| Crystal | Space group | Case | Functional | Remark | Total spin moment per cell [Bohr magnetons] | Largest on-site spin moment [Bohr magnetons] |
|---|---|---|---|---|---|---|
| tetragonal Br4 I2 K2 Te1 | I4/m, no. 87 | neutral K-site vacancy (V_K), 36-atom cell | DFT-PBEsol | doubtful | 0.000 | 0.000 |
| hexagonal Ca3 In1 N3 | P63/m, no. 176 | neutral Ca-site vacancy (V_Ca), 28-atom cell | PBEsol+D3(BJ) | - | 2 | 0.655 |